Calculated properties

Calculations on the reaction O-SiH(NMe2)2* + NH2 → O-Si(NMe2)2* + NH3 (hydrogen abstraction by a radical; following O-H* + SiH(NMe2)3 → O-SiH(NMe2)2* + HNMe2; the grafted Si is bonded to one O of the surface) on α-cristobalite SiO2(101) with 4.9 single silanols per nm² (1.63 nm² cell) with HSE06-D3(BJ)//r²SCAN+rVV10 with a ωB97M-V cluster correction (remark: not checked against measurements; no other adsorption site was searched) yield an adsorption energy before reaction (negative if bound) of -0.31 eV.
Calculations on the etch step Cl2(g) → Cl (held as an anion, near the surface but with no covalent bond to it) + Cl (on a further Si and a further Si), with the surface's Si-Si parted (the first reaction of Cl2 near the Si-Si back bond of (*Si)SiCl3; once the site has reacted with 2 Cl2; Ge in place of one of the site's Si neighbours) on silicon (100)-(2×1) with a single chlorine on each dimer atom (1.18 nm² cell) with rev-vdW-DF2//r²SCAN+rVV10 (remark: not checked against measurements; includes the strain of a crowded layer) yield an adsorption energy before reaction (negative if bound) of -0.18 eV and a reaction energy (from the separated reactants to the product) of 0.45 eV.